Calculated properties

rev-vdW-DF2 on r²SCAN+rVV10 geometries predicts that the reaction Si-N + HF → Si-F + H-N of one molecule with one Si-N bond in amorphous SiBCN with 8 at.% H (Si28B24N54C8H10 model) (representative scissile bond of 1.78 Å, attacked Si center 4-fold coordinated by N, departing N 3-fold by Si, angled 111° and 122° from that bond) (remark: the same calculation in r2SCAN+rVV10 missed its lab check on reaction energies; the glass is a bond-switching model; this glass's gap and easiest reactions may be those of defects) has a ΔE_rxn (vs. free molecule + empty glass, negative = favourable) of -0.52 eV.

rev-vdW-DF2 on r²SCAN+rVV10 geometries gives one Pt atom on a free-standing h-BN monolayer with a four-atom vacancy (one B atom plus its three nearest neighbors removed) (remark: the same calculation in r2SCAN+rVV10 missed its lab check) an E_ads at the most favorable site, referenced to the isolated atom, positive for binding of 5.96 eV and an energy at the global minimum site vs. adatom on the pristine sheet of -4.18 eV.

r2SCAN predicts that a pair made of a H interstitial defect and a N atom occupying an O lattice site in monoclinic HfO2 [P21/c, #14] (charge state +2, at the O site coordinated by 3 Hf at 2.04–2.14 Å) (remark: such values missed their lab check) has an initial-state ΔE_B(O 1s) w.r.t. perfect crystal (one atom at r = 3.0 Å from defect center, 2nd highest value of 3 site types at this r) of 0.41 eV, an initial-state O 1s core-level binding-energy shift relative to the perfect crystal (single atom 3.0 Å from the defect center, highest value among 3 inequivalent sites at that distance) of 0.55 eV, an O 1s E_B(defective) − E_B(pristine) in the initial-state picture for an atom 3.2 Å from the defect centre of 0.50 eV, an O 1s E_B(defective) − E_B(pristine) in the initial-state picture for an atom 4.2 Å from the defect centre of 0.61 eV, an O 1s E_B(defective) − E_B(pristine) in the initial-state picture for an atom 4.7 Å from the defect centre of 0.60 eV and an O 1s E_B(defective) − E_B(pristine) in the initial-state picture for an atom 4.9 Å from the defect centre of 0.53 eV.

LAK on r²SCAN geometries gives In2O3 (Ia-3) with H on 4.17% of the O sites (1.9×10²¹ cm⁻³) (periodic array of neutral dopants, at the undoped r2SCAN lattice, no spin-orbit coupling) (remark: the same calculation in HSE06 missed its lab check) a theoretical bandgap shift upon doping, measured between the host-like band edges of 0.462 eV.

r2SCAN gives Au on Al's site in α-Al2O3 [R-3c] (charge +2) a mean QTAIM charge q(O) of 6 atoms 2.0 Å from the centre of the defect of -1.29 e, a Bader charge on a single Al atom at 2.8 Å from the defect centre of 2.50 e, a mean QTAIM charge q(Al) of 3 atoms 2.9 Å from the centre of the defect of 2.51 e, a mean QTAIM charge q(O) of 3 atoms 3.2 Å from the centre of the defect of -1.67 e and a mean QTAIM charge q(Al) of 2 atoms 3.3 Å from the centre of the defect of 2.51 e.

scalar-relativistic r²SCAN gives the isolated neutral Fe–Nb diatomic system (lowest-lying state found, classical elastic scattering, repulsive part of the interaction, vs. relative kinetic energy) (remark: not checked against measurements) a momentum transfer cross-section σ_mt at a collision energy of 100 eV of 3.50 Å², a momentum transfer cross-section σ_mt at a collision energy of 300 eV of 2.31 Å², a momentum transfer cross-section σ_mt at a collision energy of 1000 eV of 1.35 Å² and a momentum transfer cross-section σ_mt at a collision energy of 3000 eV of 0.707 Å².

one-shot HSE06 on r²SCAN+rVV10 orbitals and geometries gives a free-standing (111) film of 5 cation layers cut from monoclinic (P21/c) ZrO2 (with 5 H2O taken up on each face per 49 Å² cell) (remark: this method missed its lab check; some molecules are loosely bound and turn easily; sensitive to the arrangement of H; the k-mesh can miss a band edge) a bulk-referenced ionization potential (average of the two surfaces) of 6.23 eV.

transition-state theory on RPBE//r²SCAN+rVV10 gives the etch step (*Si)2GeF2 → the surface without it + GeF2(g) (GeF2 leaving; once the site has reacted with 1 F2; Ge in place of the reacting Si atom) on Si(100)-(2×1) passivated with one F per dimer atom (two per dimer) (in-plane supercell area: 1.18 nm2) (remark: r2SCAN+rVV10 missed its lab check on barriers; the products lie above the transition state) a log10 k for crossing the barrier at 25 °C (k in s⁻¹) of -12.5, a log10 k for crossing the barrier at 250 °C (k in s⁻¹) of -1.0 and a log10 k for crossing the barrier at 600 °C (k in s⁻¹) of 5.1.

r²SCAN+rVV10//rev-vdW-DF2 gives the reaction SiCl2(CH3)2* → SiCl(CH3)2* + Cl* on Ir(111) (remark: the same calculation in rev-vdW-DF2 missed its lab check) a barrier height from the adsorbed reactant to the transition state of 0.47 eV and an energy of the activated complex relative to the reactant in the gas phase of -0.29 eV.

LAK on r²SCAN geometries gives an O vacancy (charge +1; the missing O was bonded to 1 In, 1 Ga and 2 Zn; nearest metals Zn at 1.7 Å, Zn at 2.0 Å, In at 2.3 Å, Ga at 2.9 Å and Ga at 3.7 Å) in amorphous oxide with a metal composition of In:Ga:Zn = 1:1:2 (remark: not checked against measurements; a learned potential made the glass; this form is never the stable one in HSE06) an RMS field spread σ_B of the whole In, Ga and H EPR hyperfine pattern about its center of gravity of 10.5 mT, a standard deviation of the full EPR spectrum due to In, Ga and H hyperfine splittings excluding the largest-contributing nucleus of 8.4 mT and a participation ratio (PR) of the spin density as a fraction of a roughly 160-atom cell of 0.057.

B3LYP-D4/C-PCM with 12 explicit outer waters gives [Ge(C2O4)(OH)3(H2O)]⁻ in aqueous solution (octahedral, singlet, ligand bound by 2 carboxyl O; ligand, in any protonation state: oxalate) an average Ge–O(carboxyl) bond length of 1.982 angstrom, an average Ge–O(hydroxide) bond length of 1.847 angstrom, a mean Ge–O(water) bond distance of 2.023 angstrom, a count of donated hydrogen bonds to outer-sphere water of 5 and a number of H-bonds accepted by the solute from the outer waters of 7.

r²SCAN with HSE06 band edges gives an Au interstitial defect in AlN (remark: a lower state may be missing; a charge may not be stable) a ZPL energy for hole capture by the 0 charge state of 4.23 eV, a relaxation energy for hole capture in charge state 0 of 1.18 eV, an average phonon energy for hole capture in charge state 0 of 67 meV, a classical barrier for nonradiative hole capture in charge state 0 of 1.97 eV and an emission FWHM at room temperature for hole capture in charge state 0 of 0.72 eV.

r²SCAN+rVV10 predicts that the reaction Ge-S + H2O → Ge-OH + H-S of one molecule with one Ge-S bond in amorphous GeS2 (at one 2.14 Å bond picked for a low transition state and for a low product, with the attacked Ge bonded to 3 S, and the leaving S to 2 Ge at an angle of 100° to the bond) (remark: this method missed its lab check on reaction energies; a learned potential made the glass; the attacked bond doesn't fully break) has a ΔE_rxn (vs. free molecule + empty glass, negative = favourable) of -0.82 eV.

PBEsol on HSE06 geometries gives an O vacancy (charge 0; 0.5 Å into the amorphous SiO2 from the interface; nearest its centre are Si at 1.3 Å, Al at 1.5 Å and O at 2.5 Å) in a stack of amorphous Al2O3 on amorphous SiO2 (remark: atoms' shifts narrowly missed their lab check; one small model of the interface) an O 1s ΔBE due to the defect (initial state, single atom, r = 3.3 Å from the defect centre) of 0.14 eV, a Si 2p ΔBE due to the defect (initial state, single atom, r = 3.4 Å from the defect centre) of 0.11 eV, an O 1s ΔBE due to the defect (initial state, single atom, r = 3.4 Å from the defect centre) of -0.03 eV, a Si 2p ΔBE due to the defect (initial state, single atom, r = 3.5 Å from the defect centre) of 0.11 eV and an Al 2p ΔBE due to the defect (initial state, single atom, r = 3.5 Å from the defect centre) of -0.05 eV.

r²SCAN+rVV10 gives EtI adsorbed on bare W(110) (adsorbed as the whole molecule, 0.88 per square nanometre) (remark: at best metastable, as a reacted form is lower in r2SCAN+rVV10) a net QTAIM charge of the adsorbate of -0.07 e and an adsorption-induced work function change of -0.99 eV.

PBEsol gives Cl diffusion along the coincidence interface of Mo(110) with Ti-terminated TiN(111) (14:13 lattice match, 0.8° rotation, strains of 0.2% and -2.7% in TiN) (remark: the same calculation in r2SCAN missed its lab check; an idealized interface) a Cl interstitial/interstitialcy migration energy, [-111] direction of 2.22 eV and a Cl interstitial/interstitialcy migration energy, [1-12] direction of 2.22 eV.